Sc4P3Se (space group Pm-3m) was studied in HSE06, where its bulk modulus B$_{0}$ equals 104 GPa.
Li2IrI5Br (space group Cm) was studied in r2SCAN+D3(BJ), where its bulk modulus B$_{0}$ equals 17 GPa.
MoMnAs (space group F$\bar{4}$3m) was studied in PET-OMat-S (machine-learned potential), where its bulk modulus B$_{0}$ equals 176 GPa.
Sb2Se5 (space group C2/m) was studied in rev-vdW-DF2, where its bulk modulus B$_{0}$ equals 15 GPa.
ScRhCuSi$_{2}$ (space group I$\bar{4}$m2) was studied in PBEsol, where its bulk modulus B$_{0}$ equals 152 GPa.
Within PET-OMat-S (machine-learned potential), Mg$_{12}$Ag$_{2}$AlGa (space group Cmmm) is found to have a bulk modulus B$_{0}$ of 39 GPa.
Within PET-MAD-S 1.6+D3(BJ) (machine-learned potential), PdP$_{2}$S$_{6}$ (space group C2) is found to have a bulk modulus B$_{0}$ of 32 GPa.
Within HSE06, Co$_{2}$NbGe$_{2}$ (space group I4/mmm) is found to have a bulk modulus B$_{0}$ of 204 GPa.
Within PET-OMAD-S (machine-learned potential), SrMgLaIn (space group F$\bar{4}$3m) is found to have a bulk modulus B$_{0}$ of 35 GPa.
Sc$_{4}$Ta$_{2}$B$_{3}$C (space group P1) was studied in PBEsol, where its bulk modulus B$_{0}$ equals 117 GPa.
Ba$_{2}$SrMgSi$_{2}$ (space group Pmc2$_{1}$) was studied in PBEsol, where its bulk modulus B$_{0}$ equals 33 GPa.
Within PET-MAD-S 1.6 (machine-learned potential), Cd$_{2}$Sn$_{2}$P$_{3}$Sb (space group C2) is found to have a bulk modulus B$_{0}$ of 55 GPa.
Ta$_{3}$AlC (space group Cmcm) was studied in PBEsol, where its bulk modulus B$_{0}$ equals 218 GPa.
BaOsCoO$_{6}$ (space group P312) was studied in PBEsol, where its bulk modulus B$_{0}$ equals 102 GPa.
K$_{6}$H$_{4}$ClF (space group C2/m) was studied in HISS, where its bulk modulus B$_{0}$ equals 17 GPa.
Rb$_{2}$KTa$_{2}$NbO$_{9}$ (space group P3m1) was studied in PBEsol, where its bulk modulus B$_{0}$ equals 140 GPa.